Calculations on MoO2(NH3)Cl* dissociation to MoO2Cl* + NH3* on β-Mo2N(001) (Mo/N termination) with rev-vdW-DF2 (remark: DFT didn't follow the whole path) yield a d(Mo–N) at the transition state for the bond being cleaved of 2.45 angstrom, a rigid-slab imaginary frequency at the first-order saddle point, given as a positive number of 67 cm^-1, a total net Bader charge of the adsorbed species in the TS geometry of -1.12 e and a ZPE difference between transition state and initial state of -0.04 eV.